Computed values

With optB88-vdW//rev-vdW-DF2, we obtain for cyclic C(CH₂CH₃)(O)CHCHCHCH adsorbed on the Ir(100) surface (remark: the same calculation in rev-vdW-DF2 missed its lab check) an E_form (ref. CH₄(g), H₂O(g), H₂(g)) of 4.92 eV.
With rev-vdW-DF2//r²SCAN+rVV10, we obtain for the etch reaction BaF2(s) + 2 CO(g) → BaF2(CO)2(g) of bulk solid phase of BaF₂ (Fm-3m) (remark: only r2SCAN+rVV10 has a lab check's verdict) an energy of the overall reaction per atom removed of 3.23 eV.
With r²SCAN+rVV10, we obtain for the band of the bend of OH bonded to Si (mixed with the Si-O stretch of OH bonded to Si; motion of the slab's own bonds; the higher in wavenumber of 2 such; 4 modes per cell) at the reacting site before the step O-SiMe3* + BCl3 → O-BCl2* + SiMe3Cl (earlier: SiMe3(NMe2) binds at O-H and loses NMe2 as HNMe2) on (101)-oriented alpha-cristobalite SiO₂ with 4.9 Q3 Si-OH surface sites per nm² (cell covering 1.6 square nanometres) (remark: such values missed their lab check in r2SCAN+rVV10) an intensity-weighted band centre (harmonic) of 981 1/cm.
Calculations on the reaction Rh(cod)(Cp)* → Rh(cod)* + (Cp)* on Rh(211) precovered with 11.2 H per nm² (1.78 nm² cell, cod: 1,5-cyclooctadiene) with harmonic transition-state theory on optB88-vdW//rev-vdW-DF2 (remark: the same calculation in rev-vdW-DF2 missed its lab check on clean surfaces' barriers; an adsorbate's ring lies on the surface, and has nearly left its metal; the barrier may be too high, as the path starts above the reactants' lowest state; may be too fast, as any rise to the separated fragments isn't counted) yield a log10 k_fwd (s⁻¹) at 200 °C of 2.2, a log10 k_fwd (s⁻¹) at 300 °C of 4.0 and a log10 k_fwd (s⁻¹) at 400 °C of 5.2.
With r²SCAN+rVV10 on rev-vdW-DF2 geometries, we obtain for an ordered monolayer of the aminosilane C22H49NSi (O-H* + R-SiMe2(NMe2) → O-SiMe2R* + HNMe2, R = octadecyl) on hydroxylated α-Al₂O₃(11̄02) with terminal and bridging OH densities of 4.1 and 4.1 nm⁻² respectively (2.05 molecules/nm², 1 per cell) (remark: this kind of calculation missed its lab check; such changes were mostly too negative) a work function change upon coating (vacuum level shift, no band bending) of 0.10 eV.
With transition-state theory on r²SCAN+rVV10, we obtain for the reaction Se-Se + HCl → Se-Cl + H-Se of one molecule with one Se-Se bond in amorphous As2Se3 (at one 2.35 Å bond picked for a low transition state and for a low product, with the attacked Se bonded to 1 Se and 1 As, and the leaving Se to 1 Se and 1 As at an angle of 92° to the bond) (remark: not checked against measurements; a learned potential made the glass; the highest of 2 saddles; no tunnelling or back reaction) a log10 prefactor (s⁻¹, incl. ZPE term, 25 °C) of 12.7, a log10(k/s⁻¹) at 400 °C, with the molecule already next to the bond of 8.0, a reaction rate per bond at 400 °C in equilibrium with a gas reservoir at 1 bar (log10 of the value in s⁻¹) of -0.2, a log10 prefactor (s⁻¹, incl. ZPE term, 400 °C) of 12.2, a log10(k/s⁻¹) at 900 °C, with the molecule already next to the bond of 9.7 and a reaction rate per bond at 900 °C in equilibrium with a gas reservoir at 1 bar (log10 of the value in s⁻¹) of 2.1.
Calculations on the complex formed by nitrogen replacing oxygen and lithium replacing magnesium in rock-salt MgO (charge 0, spin 1, about C2v symmetry, nucleus: O with 6 Mg at 2.09 to 2.14 Å, 2.92 Å from the atom with the most spin, mean of 2 alike) with PBEsol on HSE06 geometries yield a ¹⁷O Fermi contact term of -2.59 MHz, an A_dip(¹⁷O) (A∥ = A_iso + 2A_dip) of -5.43 MHz, a ¹⁷O C_Q of -1.15 MHz and a N↑ − N↓ in the atom's Voronoi cell of 0.065 electrons.
Calculations on B on Ga's site next to Fe on Ga's site in wurtzite GaN (P63mc) (in its lowest form at each charge) with HSE06 (remark: not checked against measurements) yield a charge-state +1 relaxation volume, Fermi level pinned to the valence band edge of -6.7 Å^3, a relaxation volume (charge state +1, electron reservoir at the CBM) of -0.6 Å^3, a linear strain dependence of the formation energy under in-plane biaxial tension on (001), defect charge +1, Fermi level pinned at the valence band edge of 68 meV/%, a lowest slope of formation energy vs. tensile strain among defect orientations, uniaxial stress along [100], charge +1, Fermi level at the valence band maximum of -12 meV/% and a maximum strain derivative of the defect formation energy over orientations, uniaxial tension along [100], charge state +1, Fermi level at the VBM of 77 meV/%.
Calculations on selenium replacing oxygen in monoclinic HfO₂ (P2₁/c) (charge +3, spin 1/2, on the O site with 3 Hf at a mean 2.08 Å, about C1 symmetry, nucleus: O with 1 Se at 1.93 Å and 3 Hf at 2.17 to 2.30 Å, 1.93 Å from the atom with the most spin) with HSE06 (remark: this charge is never the stable one) yield a ¹⁷O Fermi contact term of -29.2 MHz, an A_dip(¹⁷O) (A∥ = A_iso + 2A_dip) of -25.3 MHz, a ¹⁷O C_Q of -5.98 MHz, a η_EFG of 0.23, a N↑ − N↓ in the atom's Voronoi cell of 0.144 electrons and a net s-electron spin within the atom's projector augmented-wave sphere of 0.004 electrons.
With transition-state theory on r²SCAN+rVV10 with RPBE's prefactor, we obtain for a single Mn adatom on Fe(100) (remark: this method missed its lab check on barriers; functionals disagree on its spin) a hop frequency per pathway in the easiest direction at 25 °C of 260000 s⁻¹, a hop frequency per pathway in the easiest direction at 100 °C of 6.3e+06 s⁻¹, a hop frequency per pathway in the easiest direction at 250 °C of 2.4e+08 s⁻¹ and a hop frequency per pathway in the easiest direction at 400 °C of 1.8e+09 s⁻¹.
Calculations on Ti at the Σ27 (115)[11̄0] symmetric tilt grain boundary of fcc Cu (occupying Cu lattice sites, 1.0 solutes per nm²) with r²SCAN + Landauer transport (remark: this method missed its lab check on pure metals' clean boundaries; may depend on the cell's size; may not be converged; the boundary changed form in its last relaxation) yield a Δγ_GB (specific resistance change from the clean GB) of 0.156 fΩ m², a resistance-area product of 0.277 fΩ m², a ⟨R⟩, average electron reflection probability of 23.8 % and a Landauer conductance per unit cross-sectional area of 0.8600 ×10¹⁵ S/m².
Calculations on the dissociation of adsorbed Si₂H₆ into adsorbed SiH₃SiH₂ and H on F-precovered Mo(321) (10.8 F atoms per nm²) (1.11 nm² of surface per periodic cell) with r²SCAN+rVV10//rev-vdW-DF2 (remark: the same calculation in rev-vdW-DF2 missed its lab check on clean surfaces' barriers; the saddle is mainly another motion than the bond's breaking; the top lies below the separated reactants or products) yield a saddle-point energy with respect to the gaseous reactant of -1.53 eV.